{"formula": "amorphous ternary oxide containing gallium and zinc in a mole ratio of 2 to 1", "case": "O atom (of a hydroxyl; neighbours Ga at 1.86 Å (which has 3 O), Zn at 2.05 Å (4 O); H at 1.005 Å; 1.01 Å from the defect) at an O vacancy holding two H (charge +2; as one H on metal and a hydroxyl; the missing O was bonded to 2 Ga and 2 Zn; nearest metals Ga at 1.7 Å, Ga at 2.3 Å, Zn at 2.4 Å, Zn at 2.5 Å and Ga at 3.5 Å)", "xc": "LAK ΔSCF on r2SCAN geometries", "remark": "a learned potential made the glass; without the cell's charged background, about 0.2 eV higher per unit of positive charge", "core-electron binding energy shift ΔCEBE of O 1s from the O mean in the defect-free film [eV]": 0.78}
{"formula": "amorphous ternary oxide containing gallium and zinc in a mole ratio of 5 to 1", "case": "O atom (bonded to 2 Ga; to 3 Ga without the defect; 2.06 Å from the defect) at an O vacancy (charge +2; the missing O was bonded to 4 Ga; nearest metals Ga at 2.0 Å, Ga at 2.1 Å, Ga at 2.3 Å, Ga at 2.4 Å and Ga at 3.6 Å)", "xc": "LAK on r2SCAN geometries", "remark": "such values missed their lab check; a learned potential made the glass", "¹⁷O quadrupole coupling C_Q (eQV_zz/h) [MHz]": -5.27}
{"formula": "amorphous ternary oxide containing indium and zinc in a mole ratio of 1 to 5", "case": "O atom (bonded to 4 Zn; 2.59 Å from the defect) at an O vacancy holding two H (charge 0; as two H on metals; the missing O was bonded to 4 Zn; nearest metals Zn at 1.7 Å, Zn at 2.0 Å, Zn at 2.1 Å, Zn at 2.6 Å and In at 3.1 Å)", "xc": "r2SCAN", "remark": "such values missed their lab check; a learned potential made the glass", "¹⁷O quadrupole coupling C_Q (eQV_zz/h) [MHz]": 0.94, "asymmetry η_Q of the quadrupole coupling tensor": 0.78}
{"formula": "second intermediate in the aqueous cleavage of the Si-N bond of Si(NHSiH3)2(NH2)-NH2 (a cluster model of silicon nitride) by OH⁻ with N(CH3)4⁺", "case": "3 further explicit waters, etchant at 1 mol/L, its parts already together, associative path; at this point: adduct", "xc": "ωB97M-V/SMD//B3LYP-D4", "WBI(Si–N_leaving)": 0.41, "IAO net charge q(Si) of the central atom [e]": 1.71, "intrinsic atomic orbital (IAO) charge of the departing nitrogen [e]": -0.77, "Si–O Wiberg index for the newly created bond": 0.55}
{"formula": "amorphous ternary oxide containing indium and gallium in a mole ratio of 1 to 1", "case": "Ga atom (bonded to 4 O at 1.82 to 1.86 Å), sample 7, generated by quenching, no defect introduced", "xc": "r2SCAN with semicore states", "remark": "such values missed their lab check; a learned potential made the glass", "⁷¹Ga quadrupole coupling C_Q (eQV_zz/h) [MHz]": -12.9}
{"formula": "AlN(0001), with three F for every four top Al atoms", "case": "recoil ejection of F from the surface, kick along the outward normal to the F atom, which has 2 F-Al bonds to the surface and lies 0.49 Å below the highest atom, 1.00 nm² cell at 0 K", "xc": "RPBE on r2SCAN geometries", "remark": "not checked against measurements", "unrelaxed binding energy of F (cost of removal as a neutral atom, all atoms fixed) [eV]": 6.68}
{"formula": "amorphous In3GaZn2O8 capped with amorphous Al2O3", "case": "O atom (bonded to 1 W at 1.77 Å and 1 Zn at 2.22 Å with an angle of 101°; bonded to the added W; 6.4 Å into the amorphous In3GaZn2O8 from the other interface) at W on In's site with added H (charge +4; 7.1 Å into the amorphous In3GaZn2O8 from the interface) in a stack", "xc": "HSE06 ΔSCF", "remark": "atoms' shifts narrowly missed their lab check; one small model of the interface; includes a wider rearrangement of the stack", "ΔE_B(O 1s) relative to the same atom in the defect-free system [eV]": 2.18}
{"formula": "unsupported 6-cation-layer Hf0.5Zr0.5O2 (001) slab cleaved from the antipolar Pbca phase", "case": "indexed on a 10.0 × 5.2 × 5.1 Å cell, Hf and Zr in alternate planes, bare, doped with 1 Ti for Hf per 53 Å² cell, dopants in the second cation layer", "xc": "r2SCAN on r2SCAN+rVV10 geometries", "remark": "the same calculation in r2SCAN+rVV10 missed its lab check; includes a lasting rearrangement of the host", "segregation energy relative to the slab center (negative = favorable) [eV per Ti]": -0.213}